DFT results

r²SCAN gives Na₃Li₃H₄At₂ [#21] a CBM effective mass of 0.48 m₀.

PBEsol predicts that PNO [#9] (under biaxial strain of +3% in the (001) plane, other dimensions fixed) has a ΔE vs. the undeformed cell of 5.615 meV/atom and a mean in-plane stress σ∥ (positive = tensile) of 2.674 GPa.

PET-OMat-S (machine-learned potential) gives BeCd₂Zn₂Te₅ [#160] (in the unit cell of BeHg₂Zn₂Te₅) a lowest q = 0 optical phonon frequency ν_opt (minus sign if imaginary) of 24.99 cm^-1.

vdW-DF3-opt2 predicts that GeTe₂ [#60] (applied [100]–[001] shear of +4.5%) (remark: without LO-TO splitting) has a top zone-centre optical mode of 151 cm^-1.